First-principles data

| compound | symmetry | case | method | remark | result |
|---|---|---|---|---|---|
| AlH(N(CH3)2) on the Al-terminated Al3Ta(110) surface | - | - | rev-vdW-DF2 | - | shortest bond from adsorbate Al to surface Ta 2.70 Å; shortest bond from adsorbate Al to surface Al 2.80 Å; shortest bond from adsorbate N to surface Al 2.01 Å; Al-N bond length within the adsorbate 1.98 Å; C-N bond length within the adsorbate 1.48 Å; Al-H bond length within the adsorbate 1.61 Å |
| CClI2 + F channel of gas-phase CFClI2 dissociation | - | - | ωB97M-V//ωB97X-D3(BJ) | not checked against measurements | bond dissociation energy at 0 K 4.37 eV |
| second transition state in the aqueous cleavage of the Si-C bond of SiF3-CH3 (a cluster model of a low-k organosilicate) by NH2O⁻ | - | 3 further explicit waters, etchant at 1 mol/L, associative path; at this point: Si-O forms and H transfer | B3LYP-D4/C-PCM | - | Si-C distance (bond to the leaving group) 1.925 Å; magnitude of the imaginary frequency 290 cm-1; Si-O distance (forming bond) 1.823 Å; angle between the forming bond and the bond to the leaving group 95 degrees |
| low-density a-InGaZnO4 (ρ = 5.24 g/cm³) | - | O atom (neighbours Zn at 1.88 Å (which has 4 O), Zn at 2.01 Å (4 O), Zn at 2.09 Å (4 O), In at 2.20 Å (5 O)), non-defective cell, melt-quench realization 3, spectrum broadened by 1 eV, photon energies calibrated using the experimental ZnO peak | LAK with a full core hole on r²SCAN geometries | not checked against measurements; a learned potential made the glass | peak cross-section of the O K-edge absorption (1st of 3 peaks) 1.03 Mb; peak cross-section of the O K-edge absorption (2nd of 3 peaks) 0.51 Mb; peak cross-section of the O K-edge absorption (3rd of 3 peaks) 0.38 Mb |
| zinc-blende GaP | F-43m | vacancy of Ga, charge 0, spin 3/2, about Td symmetry, nucleus: Ga with 4 P at 2.36 to 2.38 Å, 2.36 Å from the atom with the most spin, mean of 12 alike | r²SCAN on HSE06 geometries | the isotropic part lacks core polarization; in a test radical the isotropic part was over 25% off the all-electron value | isotropic ⁶⁹Ga hyperfine coupling a -9.31 MHz; axial ⁶⁹Ga hyperfine coupling b (A∥ = a + 2b) 1.51 MHz |
| monoclinic (P21/c) HfO2 with Ce on 12.5% of the cation sites | - | clamped to the polar phase's (001) plane at 0% biaxial strain, in its own lowest orientation, one quasi-random Hf28Ce4O64 cell | r²SCAN+rVV10 | - | mean Born effective charge of Ce 5.50 e; mean Born effective charge of Hf 5.20 e; mean Born effective charge of O -2.62 e |
| Si-C bond breaking by OH⁻(aq) in SiCN modeled as a Si(NH2)3-CH2SiH3 cluster | - | 3 additional explicit water molecules, 1 M etchant, associative mechanism | r²SCAN-D4/SMD//B3LYP-D4 | this method missed its lab check | Gibbs energy barrier at 25 °C (largest rise from the reactants or any minimum reached first) 98.6 kJ/mol; log10 of the Eyring rate per bond in s⁻¹ (25 °C, 1 mol/L of etchant) -4.5 |
| pentatungsten trisilicide | I4/mcm | antisite–interstitial pair (W_Si + Si_i), most stable of the geometries considered | r²SCAN + dilute-defect thermodynamics with r²SCAN vibrations | not checked against measurements | log10 of the equilibrium concentration per lattice site at 400 °C (stoichiometric crystal) -36.7; log10 of the equilibrium concentration per lattice site at 400 °C (0.2 at.% excess Si) -39.0; log10 of the equilibrium concentration per lattice site at 400 °C (0.2 at.% excess W) -35.8 |
| Al(CH3)3* + RhCl(CO)2* → Al(CH3)3Cl* + Rh(CO)2* step on the (110) surface of RhAl with mixed Al/Rh termination | - | - | RPBE//rev-vdW-DF2 | - | activation barrier from the separately adsorbed reactants 0.40 eV |
| B2 La1 Ru3 | P6/mmm | geometry optimized at the r²SCAN level | GGA-PBEsol | - | ballistic conductance per area (across the (0001) plane) 0.746 ×10¹⁵ S/m²; ballistic conductance per area (across the (10-10) plane) 0.629 ×10¹⁵ S/m²; ballistic conductance per area (across the (11-20) plane) 0.625 ×10¹⁵ S/m²; ballistic conductance per area (across the (10-11) plane) 0.757 ×10¹⁵ S/m² |
| CCHCHCHCCH2CH2CO on Rh(111) | - | - | RPBE//rev-vdW-DF2 | the same calculation in rev-vdW-DF2 missed its lab check | formation energy (against CH4(g), H2O(g) and H2(g)) 10.17 eV |
| unsupported 3-cation-layer (111) slab cleaved from ferroelectric o-HfO2 (Pca21) | - | polar along c, both faces bare | PBEsol on r²SCAN+rVV10 geometries | not checked against measurements | energy of the crystal that it was cut from relative to the bulk monoclinic (P21/c) phase 60.0 meV per cation; vacuum level at the polarization's positive face minus that at its negative face -1.08 eV |